* orthorhombic zirconium dioxide (ZrO2) (space group Pnma, orthorhombic): DFT-PBE (remark: doubtful) directional harmonic mean hole mass ⟨1/mh*⟩⁻¹ 4.392 mₑ